InP (indium(III) phosphide) (P6_3mc, no. 186) (wurtzite structure, in shear on (0001) along [1-100], other stresses relaxed) was studied in r2SCAN, where its lowest phonon frequency (over a small supercell's wavevectors without the translations, negative if imaginary, at 28% shear strain) equals 1.40 THz.
Within ωB97X-D3(BJ), the reactant complex of the gas-phase ligand exchange AlHCl2 + AlH3 → AlH2Cl + AlH2Cl (singlet) is found to have a Al-Cl distance (bond that the reaction forms) of 3.99 Å and a Al-Cl Mayer bond order (bond that the reaction forms) of 0.00.
Sb incorporated on the Ga sublattice in zincblende gallium(III) phosphide (charge -1, spin 1/2, about C3v symmetry, nucleus: P with 4 Ga at 2.34 to 2.36 Å, 5.51 Å from the atom with the most spin, mean of 3 alike) was studied in r²SCAN on HSE06 geometries (remark: the isotropic part lacks core polarization), where its isotropic ³¹P hyperfine coupling a equals 51.1 MHz and its axial ³¹P hyperfine coupling b (A∥ = a + 2b) equals 2.58 MHz.
One Ne atom in amorphous Zr2Al2O7 (at one cell's lowest site, centred 2.55 Å from the nearest atom of the undisturbed glass, closest contact Ne to O 2.61 Å) was studied in r²SCAN on r²SCAN+rVV10 geometries (remark: not checked against measurements; a learned potential made the glass), where its solution energy (from the free gas, negative if bound) equals 0.40 eV.
Within ωB97X-D3(BJ), the gas-phase O + Pt(CH3)2(CO)2 abstraction product complex before dissociation into Pt(CH2)(CH3)(CO)2 and OH (triplet) is found to have a C-H distance (bond that the reaction breaks) of 2.72 Å, a C-H Mayer bond order (bond that the reaction breaks) of 0.02, a O-H distance (bond that the reaction forms) of 0.97 Å and a O-H Mayer bond order (bond that the reaction forms) of 0.97.
Within PBEsol (partly with r²SCAN force constants) + T-matrix and Boltzmann transport, a B interstitial defect in ZnInGaO4 (indium gallium zinc oxide) (R3m, no. 160) (ordered model, charge +3, no free-carrier scattering, 1e20 defects/cm³) (remark: the same calculation in r2SCAN missed its lab check on dopants that give free carriers; the defect's scattering is probably a little low; the real, disordered material conducts heat much less well) is found to have a lattice thermal conductivity at 300 K (perpendicular to c) of 14.3 W/(m K) and a lattice thermal conductivity at 300 K (along c) of 9.99 W/(m K).
the aqueous cleavage of the Si-Si bond of SiH2(SiH3)-SiH3 (a cluster model of silicon) by water (2 further explicit waters, in pure water, direct path with no adduct) was studied in r²SCAN-D4/SMD//B3LYP-D4 (remark: this method missed its lab check), where its Gibbs energy barrier at 25 °C (largest rise from the reactants or any minimum reached first) equals 142.7 kJ/mol and its log10 of the Eyring rate per bond in s⁻¹ (25 °C, in pure water) equals -12.2.
Bi incorporated on the Sc sublattice in scandium aluminum nitride (ScAl7N8) (Cm, no. 8) (an ordered alloy) was studied in HSE06, where its emission width at 300 K (hole capture at charge 0) equals 0.62 eV.
Within LAK on r²SCAN geometries, a Zn atom (bonded to 4 O at 1.87 to 1.98 Å) in Ga-Zn-O in the amorphous phase (Ga:Zn at. ratio 1:1) (defect-free, quenched sample 5) (remark: such values missed their lab check; a learned potential made the glass) is found to have a quadrupole coupling C_Q of ⁶⁷Zn of 27.2 MHz.
AlP (F-43m) (in shear on (111) along [1-10], other stresses relaxed) was studied in RPBE (remark: not checked against measurements), where its engineering shear strain at the peak stress equals 31.5 %.
Within PBEsol on r²SCAN geometries, the recoil ejection of AlF from the surface of clean Al(110) + 6.7 F/nm² (kick along the outward normal to the group AlF as a whole, which has 4 Al-F bonds to the surface and whose Al lies 1.64 Å below the highest atom, 0.90 nm² cell at 0 K) (remark: the same calculation in r2SCAN missed its lab check on differences between elements' cohesive energies) is found to have a frozen-atom removal energy (to take neutral AlF far away with every atom frozen) of 6.22 eV.
an O vacancy decorated with 2 H atoms in the interfacial region of HfO2 on Si(001) (1.1 Å into the amorphous HfO2 from interface 1, the upper (001) face of Si against HfO2) was studied in HSE06 (remark: one site in one model; this method missed its lab check), where its transition level above valence band of Si (+2/0) equals 0.98 eV.